Simulation summary

formula, space group, method, K0 [GPa]
HfTa2NbC4, No. 160, PET-OMAD-S (machine-learned potential), 279